At the HSE06+SOC level, holes in Cu2ZnSiSe4 (I-42m) shows a Seebeck coefficient α for a doping density of 1e+18/cm³ at 300 K of 464 uV/K, a Seebeck coefficient α for a doping density of 1e+19/cm³ at 300 K of 280 uV/K, a Seebeck coefficient α for a doping density of 1e+20/cm³ at 300 K of 138 uV/K and a Seebeck coefficient α for a doping density of 1e+21/cm³ at 300 K of 59 uV/K.
At the HSE06+SOC level, electrons in SbO2 (Pna21) shows a Seebeck coefficient α for a doping density of 1e+18/cm³ at 300 K of -523 uV/K, a Seebeck coefficient α for a doping density of 1e+19/cm³ at 300 K of -326 uV/K, a Seebeck coefficient α for a doping density of 1e+20/cm³ at 300 K of -143 uV/K and a Seebeck coefficient α for a doping density of 1e+21/cm³ at 300 K of -31 uV/K.